Calculated properties

α-cristobalite SiO2(101) with 4.9 single silanols per nm², reaction O-AlMeCl* + NH3 → O-AlMe(NH2)* + HCl (co-reactant's ligand exchange; following O-H* + AlMe2Cl → O-AlMeCl* + CH4; the grafted Al is bonded to one O and one OH of the surface), 1.63 nm² cell
functional: RPBE//r2SCAN+rVV10
remark: not checked against measurements; includes a rearrangement of the surface
initial-state adsorption energy ΔE<sub>ads</sub> (negative if energetically favourable): -1.01 eV